Simulation summary

[HISS] an O dangling bond (backed by two Hf) near the interface of amorphous HfO2 on monolayer WSe2, 1.1 Å into the amorphous HfO2 from interface 1 (remark: one site in one model; shallow levels aren't counted; a metastable neutral radical may be missing): q (stable for all EF in the 1L-WSe₂ gap) = -1 e
[HSE06+D3(BJ)] dangling bond on oxygen bridging two aluminum atoms, with hydrogen introduced, near the interface of an amorphous Al₂O₃ film on a single layer of WSe₂, z = 1.5 Å into amorphous Al₂O₃, with z = 0 at interface 1 (remark: one site in one model; shallow levels aren't counted; a lower structure may be missing): q (stable for all EF in the 1L-WSe₂ gap) = 0.00 e